Calculated properties

- Nb5Co3B10 (space group C2/m): r2SCAN, Reuss's bound at 300 K B_R (300 K, r2SCAN) 283 GPa